## Pb2TiAsO6 in Fm-3m, P = 4 GPa
r²SCAN results
DOS near E_F (about ±0.2 eV): 0.146 states/eV per atom

## RuSi2 in Fm-3m
WC results
DOS near E_F (about ±0.2 eV): 0.750 states/eV per atom
mean Fermi speed: 5.542 10⁵ m/s

## SiSI2 in C2/m, +3% uniaxial strain along [010], other dimensions held
rVV10 results
DOS near E_F (about ±0.2 eV): 0.498 states/eV per atom
E(ε) − E(0): 5.647 meV per atom
σ_uniaxial (tensile > 0): 1.681 GPa

## ScTaAl2 in Pmn2_1, +1% (001) biaxial strain
LAK results
DOS near E_F (about ±0.2 eV): 0.525 states/eV per atom